Computed values

Compound	Space group	Theory	D(E) averaged from about 0.4 eV below to about 0.4 eV above E_F [states/eV per atom]
Cr₂TaWN₄	P3m1, No. 156	PBEsol	0.544